At the r²SCAN level, Hf2Ni2Zn3 in C2/m shows a density of states N(E) averaged over approximately EF ± 0.2 eV of 0.503 states/eV per atom.